Calculated properties

1. Cl1 Cs2 Hg1 (#63): r2SCAN+rVV10 interband contribution to ε_2 at 0.5 eV 2.5, interband contribution to ε_2 at 0.75 eV 2.6, interband contribution to ε_2 at 1 eV 3.9, interband contribution to ε_2 at 1.25 eV 3.0, interband contribution to ε_2 at 1.5 eV 3.6, interband contribution to ε_2 at 2 eV 2.5
2. Ni9 Ti2 Zn1 (#123): DFT (r2SCAN) interband contribution to ε_2 at 3 eV 19, interband contribution to ε_2 at 5 eV 7.5
3. Zr5Re24 (I-43m): DFT (r2SCAN) interband contribution to ε_2 at 0.5 eV 86, interband contribution to ε_2 at 0.75 eV 53, interband contribution to ε_2 at 1 eV 51, interband contribution to ε_2 at 1.25 eV 40, interband contribution to ε_2 at 1.5 eV 35, interband contribution to ε_2 at 2 eV 40
4. As2 Ba1 Pt1 (#63): DFT (r2SCAN) interband contribution to ε_2 at 0.5 eV 46, interband contribution to ε_2 at 0.75 eV 31, interband contribution to ε_2 at 1 eV 24, interband contribution to ε_2 at 1.25 eV 16, interband contribution to ε_2 at 1.5 eV 13, interband contribution to ε_2 at 2 eV 12
5. In4 Mg1 Pt2 (#166): DFT (r2SCAN) interband contribution to ε_2 at 3 eV 11, interband contribution to ε_2 at 5 eV 4.9
6. LaInGe (Cmcm): DFT (r2SCAN) interband contribution to ε_2 at 3 eV 14, interband contribution to ε_2 at 5 eV 7.7
7. CaPdAl5 (P4/mmm): DFT (r2SCAN) interband contribution to ε_2 at 3 eV 16, interband contribution to ε_2 at 5 eV 6.7
8. Ta2N (P-31m): DFT (r2SCAN) interband contribution to ε_2 at 3 eV 20, interband contribution to ε_2 at 5 eV 11
9. Ca8 In2 Pd1 (#12): DFT (r2SCAN) interband contribution to ε_2 at 3 eV 5.4, interband contribution to ε_2 at 5 eV 3.6
10. Sc5ZrN4 (C2/m): DFT (r2SCAN) interband contribution to ε_2 at 0.5 eV 43, interband contribution to ε_2 at 0.75 eV 32, interband contribution to ε_2 at 1 eV 23, interband contribution to ε_2 at 1.25 eV 17, interband contribution to ε_2 at 1.5 eV 15, interband contribution to ε_2 at 2 eV 10
11. F3 Nb2 O3 (#166): DFT (r2SCAN) interband contribution to ε_2 at 0.5 eV 0.13, interband contribution to ε_2 at 0.75 eV 0.04, interband contribution to ε_2 at 1 eV 0.02, interband contribution to ε_2 at 1.25 eV 0.01, interband contribution to ε_2 at 1.5 eV 0.01, interband contribution to ε_2 at 2 eV 0.01
12. MgPt2 (Cmcm): DFT (r2SCAN) interband contribution to ε_2 at 3 eV 13, interband contribution to ε_2 at 5 eV 5.6
13. Sr3Zn4Ge4 (Immm): DFT (r2SCAN) interband contribution to ε_2 at 0.5 eV 20, interband contribution to ε_2 at 0.75 eV 16, interband contribution to ε_2 at 1 eV 19, interband contribution to ε_2 at 1.25 eV 17, interband contribution to ε_2 at 1.5 eV 17, interband contribution to ε_2 at 2 eV 27
14. Pd4 Sb1 (#87): DFT (r2SCAN) interband contribution to ε_2 at 3 eV 9.3, interband contribution to ε_2 at 5 eV 6.1
15. Ge1 Ti1 Tm1 (#129): DFT (r2SCAN) interband contribution to ε_2 at 0.5 eV 20, interband contribution to ε_2 at 0.75 eV 18, interband contribution to ε_2 at 1 eV 18, interband contribution to ε_2 at 1.25 eV 20, interband contribution to ε_2 at 1.5 eV 20, interband contribution to ε_2 at 2 eV 17
16. Al3 N1 Zr3 (#227): DFT (r2SCAN) interband contribution to ε_2 at 0.5 eV 62, interband contribution to ε_2 at 0.75 eV 39, interband contribution to ε_2 at 1 eV 44, interband contribution to ε_2 at 1.25 eV 31, interband contribution to ε_2 at 1.5 eV 18, interband contribution to ε_2 at 2 eV 16